Computed values

GeSi3 [P3m1] (biaxially strained by +2.4% in the (0001) plane) was studied in PBE, where its lowest Γ-point phonon frequency excluding acoustic modes (imaginary reported as negative) equals 86.64 cm⁻¹.
Al2NbNi [I-4m2] (biaxially strained by -1.5% in the (001) plane) was studied in PBEsol, where its lowest Γ-point phonon frequency excluding acoustic modes (imaginary reported as negative) equals 132.7 cm⁻¹.
Within PBEsol, BaHfO6SrTi [F-43m] (at 5 GPa) is found to have a lowest Γ-point phonon frequency excluding acoustic modes (imaginary reported as negative) of -82.80 cm⁻¹ and an average ε∞ of 5.381.
Within r2SCAN, B2 AlNi [Pm-3m] (biaxially strained by +1.6% in the (110) plane) is found to have a lowest Γ-point phonon frequency excluding acoustic modes (imaginary reported as negative) of 280.2 cm⁻¹.
TiMoN2 [P63/mmc] (-2% biaxial strain in the (0001) plane) was studied in PET-OMat-S (machine-learned potential), where its lowest Γ-point phonon frequency excluding acoustic modes (imaginary reported as negative) equals 127.0 cm⁻¹.
NbSi4TiZr2 [Pm] was studied in SevenNet-0 (machine-learned potential), where its lowest Γ-point phonon frequency excluding acoustic modes (imaginary reported as negative) equals 104.5 cm⁻¹.
Within EAM (force field), TiAgAl2 [P4/mmm] (at 4.5 GPa) (remark: doubtful: it relaxed to a cell whose proportions differ from the given one's by over 8%) is found to have a lowest Γ-point phonon frequency excluding acoustic modes (imaginary reported as negative) of 133.1 cm⁻¹.
HgPb5Te6 [P-6m2] was studied in MACE-MPA-0 (machine-learned potential), where its lowest Γ-point phonon frequency excluding acoustic modes (imaginary reported as negative) equals 17.44 cm⁻¹.
Within PBE+D3(BJ), Sn3S2Se4 [R3] (at 1 GPa) is found to have a lowest Γ-point phonon frequency excluding acoustic modes (imaginary reported as negative) of 60.42 cm⁻¹.
CrN6NbRu4 [P-3m1] was studied in PET-OMat-S (machine-learned potential), where its lowest Γ-point phonon frequency excluding acoustic modes (imaginary reported as negative) equals -206.7 cm⁻¹.
Within CHGNet 0.3.0 (machine-learned potential), N2TaTi [P4/mmm] (biaxially strained by +2.4% in the (001) plane) is found to have a lowest Γ-point phonon frequency excluding acoustic modes (imaginary reported as negative) of -134.3 cm⁻¹.
Within MACE-MPA-0 (machine-learned potential), Hg2MgO4Zn [Pmmm] is found to have a lowest Γ-point phonon frequency excluding acoustic modes (imaginary reported as negative) of -191.6 cm⁻¹.